Calculated properties

Q: What does PBE give for Ge₃Si₁₁ (Imm2, #44) (under uniaxial strain of +3% in the [100] direction, other dimensions fixed) (remark: doubtful: the gap is so narrow that the bands may be inverted)?
A: The orientationally averaged effective hole mass (harmonic average) is 0.190 mₑ.

Task: estimate the r2SCAN result for RuTiTe (F4̄3m, #216).
Answer: orientationally averaged effective hole mass (harmonic average) 0.563 mₑ

Task: estimate the AM05 result for Ti₂PbSrO₆ (I4̄2m, #121) (remark: doubtful).
Answer: orientationally averaged effective hole mass (harmonic average) 1.046 mₑ

Task: estimate the PBE result for SbNi₂AlO₆ (R3, #146) (-1% biaxial strain parallel to (0001)) (remark: doubtful).
Answer: orientationally averaged effective hole mass (harmonic average) 4.284 mₑ

Task: estimate the PBE result for BiSbAs2O10 (P-1) (-2% biaxial strain in the (100) plane).
Answer: orientationally averaged effective hole mass (harmonic average) 2.307 mₑ, strain energy 5.414 meV/atom and average of the two in-plane principal stresses (tension taken as positive) -2.688 GPa

Q: What does LDA give for Zr₂Al₂O₇ (C2/m, #12) (pressure: 12 GPa)?
A: The orientationally averaged effective hole mass (harmonic average) is 1.557 mₑ.

Q: What does PBEsol give for Cu2AlGaS4 (I-4)?
A: The orientationally averaged effective hole mass (harmonic average) is 0.489 mₑ.

Task: estimate the PBEsol result for CaZn3O4 (Amm2) (remark: doubtful: it relaxed to a cell whose proportions differ from the given one's by over 8%).
Answer: orientationally averaged effective hole mass (harmonic average) 0.620 mₑ and ΔE relative to the I4̄2m configuration 41.80 meV/atom